Computed values

Calculations on the junction between ZnSe1−xTex (x = 0.1875) and germanium, coherently strained to (110)-oriented Ge with HSE06+SOC (remark: this method failed a lab check: barrier for electrons) yield an electron barrier from the first layer into the second of -0.140 eV. With r²SCAN+rVV10, we obtain for cubic tantalum nitride (100) on top of tetragonal AlInAs2 (100) [zincblende (110)] (remark: this method failed a lab check: work of separation) a work of separation of 1.58 J/m². Calculations on substitutional C on the Ge/Si site at the PtSi(110)/Si0.5Ge0.5(111) interface (areal density 1.25 × 10¹⁴ cm⁻²) with DFT-HSE06 (remark: another sort of site lies lower; an idealized interface; the same calculation in r2SCAN failed its lab check) yield an energy relative to the main interface site (in place of Ge, in the interior of Si0.5Ge0.5) of 1.38 eV, an energy relative to the main interface site (in place of Ge, in the third atomic layer of Si0.5Ge0.5) of 0.93 eV, an energy relative to the main interface site (in place of Si, in the first atomic layer of PtSi) of 0.00 eV and an energy relative to the main interface site (in place of Si, in the interior of PtSi) of 4.15 eV. Calculations on the vanadium diantimonide/gallium nitride (0001) metal-semiconductor junction with r²SCAN with HSE06 band edges (remark: this method failed its lab check) yield an electron barrier of 0.78 eV and a hole barrier of 2.37 eV.